Simulation summary

crystal & symmetry & case & method & result & measured \\
\hline
cristobalite-type germanium dioxide & No. 92 & under biaxial strain of +0.8% in the (110) plane & PBE+D3(BJ) & calculated lowest direct band-gap energy E_dir 3.142 eV & unstrained GeO2 (rutile, P42/mnm): band gap = 4.68 eV \\
orthorhombic YScGaN3 & No. 44 & pressure: 15 GPa & GLLB-SC & conduction-band effective mass 0.40 mₑ & - \\